DFT results

We ran r²SCAN+rVV10 on Sr2MgAu3Sb4 in P-4m2 and found that its formation energy is -0.62 eV/atom. When Ca2PbI6 in R-3m is calculated with r²SCAN+rVV10, the shear modulus is 7.5 GPa, the Young's modulus is 19.0 GPa, the Poisson ratio is 0.27, the density is 4.72 g/cm³, the hydrostatic bulk modulus is 13.7 GPa and the universal anisotropy index is 0.70. We ran r2SCAN on Sc4RuGa3 in P4/mmm and found that its states at the Fermi level per eV per atom of its element (Sc 3d) is 0.49, its states at the Fermi level per eV per atom of its element (Ru 4d) is 0.12, its states at the Fermi level per eV per atom of its element (Ga 4s) is 0.032 and its states at the Fermi level per eV per atom of its element (Ga 4p) is 0.16. We ran r²SCAN+rVV10 on InGaAl2Cl8 in P-3m1 and found that its nearest neighbours (Al–Cl) is 2.12 Å, its nearest neighbours (Ga–Cl) is 2.99 Å and its nearest neighbours (In–Cl) is 3.24 Å. When Sr2PtGa3Al4 in P-4m2 is calculated with r2SCAN, the mean Bader charge (Sr) is 1.35 e, the mean Bader charge (Pt) is -2.43 e, the mean Bader charge (Ga) is -1.62 e and the mean Bader charge (Al) is 1.15 e. We ran r2SCAN on Sc3PdN in Pm-3m and found that its calculated band gap is 0.00 eV. When LiSr2TaN3F in Pbca is calculated with r2SCAN, the electrons per atom (filled shells, Ta 5d) is 3.1, the band centre from the valence band top (filled shells, Ta 5d) is -2.54 eV, the electrons per atom (filled shells, N 2p) is 4.4, the band centre from the valence band top (filled shells, N 2p) is -1.52 eV, the electrons per atom (filled shells, F 2p) is 5.8 and the band centre from the valence band top (filled shells, F 2p) is -5.52 eV. We ran r2SCAN on Zr2PdAl3 in R-3m and found that its states at the Fermi level per eV per atom of its element (Zr 4d) is 0.94, its states at the Fermi level per eV per atom of its element (Pd 4d) is 0.25 and its states at the Fermi level per eV per atom of its element (Al 3p) is 0.21. We ran r²SCAN+rVV10 on Y3Te2 in R-3m and found that its states at the Fermi level is 0.58 per eV per atom. We ran r2SCAN on VFePdPt in I-4m2 and found that its resistivity times mean free path along worst axis is 16.0 ×10⁻¹⁶ Ω m² and its spin polarisation of current is 31 %. When Ru3Rh3Pt in P6_3/m is calculated with r2SCAN, the calculated band gap is 0.00 eV. When SrBiAuTe3 in P2_1/m is calculated with HSE06, the calculated band gap is 1.05 eV. When C8H6CaO5 in P2_1/c is calculated with r²SCAN+rVV10, the electrons per atom (filled shells, H 1s) is 0.6, the band centre from the valence band top (filled shells, H 1s) is -5.55 eV, the electrons per atom (filled shells, C 2p) is 2.6, the band centre from the valence band top (filled shells, C 2p) is -4.47 eV, the electrons per atom (filled shells, O 2p) is 4.8 and the band centre from the valence band top (filled shells, O 2p) is -3.16 eV. We ran r2SCAN on Zr3CuC in Cmcm and found that its elastic constant (C11) is 268 GPa, its elastic constant (C12) is 98.7 GPa, its elastic constant (C13) is 81.7 GPa, its elastic constant (C22) is 194 GPa, its elastic constant (C23) is 81.9 GPa and its elastic constant (C33) is 270 GPa. We ran r2SCAN on Nb2Fe3Ge in P63/mmc and found that its field gradient Vzz (Ge) is -2.89 ×10²¹ V/m², its field gradient's asymmetry (Ge) is 0.00, its quadrupole coupling size (Ge) is 13.7 MHz and its highest NQR line (Ge) is 2.28 MHz. We ran r²SCAN+rVV10 on Bi2CuSnSe5 in Cmc2_1 and found that its electrons per atom (filled shells, Bi 6s) is 1.9, its band centre from the Fermi level (filled shells, Bi 6s) is -11.15 eV, its electrons per atom (filled shells, Bi 6p) is 2.4, its electrons per atom (filled shells, Cu 3d) is 9.7, its band centre from the Fermi level (filled shells, Cu 3d) is -2.25 eV and its electrons per atom (filled shells, Sn 5s) is 1.6.